Crystal	Space group	System	Theory	Remark	Result
4H-carborundum	P63mc	Ge–vacancy complex (Ge_{Si}–Vac_{C}), 4H polytype, charge +1, spin 1/2, on the hexagonal site of Si and the quasi-cubic site of C, about Cs symmetry, nucleus: Si with 3 C at 1.84 to 1.89 Å, 3.27 Å from the atom with the most spin	HSE	-	spin-up minus spin-down electron count in the atom's Voronoi cell 0.126 electrons; atomic s spin population ρs (PAW sphere) 0.010 electrons; p contribution to the site's PAW-sphere spin magnetisation 0.037 electrons; atomic d spin population ρd (PAW sphere) 0.007 electrons
c-elemental silicon	-	S–Cl complex (S_{Si}–Cl_{i}), charge 0, spin 1/2, about Cs symmetry, nucleus: Si with 4 Si at 2.35 to 2.36 Å, 5.61 Å from the atom with the most spin, mean of 2 alike	PBEsol on HSE06 geometries	-	spin-up minus spin-down electron count in the atom's Voronoi cell 0.017 electrons
hexagonal lanthanum sesquioxide	-	vacancy–vacancy complex (Vac_{La}–Vac_{O}), charge -2, spin 1/2, on the O site with 4 La at a mean 2.39 Å, about Cs symmetry, nucleus: La with 7 O at 2.37 to 2.73 Å, 6.17 Å from the atom with the most spin	PBEsol on HSE06 geometries	-	spin-up minus spin-down electron count in the atom's Voronoi cell 0.022 electrons
monoclinic hafnium(IV) oxide	P21/c	La atom occupying a Hf lattice site (La_{Hf}), charge +1, spin 1, about C1 symmetry, nucleus: Hf with 7 O at 2.04 to 2.18 Å, 2.04 Å from the atom with the most spin	DD-PBE0 on HSE06 geometries	a lower, rearranged state exists	spin-up minus spin-down electron count in the atom's Voronoi cell -0.023 electrons
beta-Si3N4	P63/m	Mn on Si's site, charge 0, spin 3/2, about Cs symmetry, nucleus: Mn with 4 N at 1.80 to 1.85 Å, part of the defect and with the most spin	PBEsol on HSE06 geometries	-	spin-up minus spin-down electron count in the atom's Voronoi cell 2.493 electrons
zincblende SiGe	F-43m	C–vacancy complex (C_{Si}–Vac_{Si}), an ordered alloy, charge -1, spin 1/2, about Cs symmetry, nucleus: Si with 4 Ge at 2.39 to 2.50 Å, 4.29 Å from the atom with the most spin, mean of 2 alike	r2SCAN on HSE06 geometries	the ground state is unsure; may be spin-contaminated	spin-up minus spin-down electron count in the atom's Voronoi cell -0.013 electrons
baddeleyite (zirconium(IV) oxide)	-	N atom occupying an O lattice site (N_{O}), charge 0, spin 1/2, on the O site with 3 Zr at a mean 2.09 Å, about C1 symmetry, nucleus: O with 3 Zr at 2.05 to 2.15 Å, 2.83 Å from the atom with the most spin	r2SCAN on HSE06 geometries	this charge is never the stable one	spin-up minus spin-down electron count in the atom's Voronoi cell 0.029 electrons
low quartz (silicon(IV) oxide)	-	C–Ga complex (C_{O}–Ga_{Si}), charge 0, spin 1/2, about C1 symmetry, nucleus: Si with 3 O at 1.61 to 1.62 Å and 1 C at 1.83 Å, 1.83 Å from the atom with the most spin	PBEsol on HSE06 geometries	-	spin-up minus spin-down electron count in the atom's Voronoi cell 0.035 electrons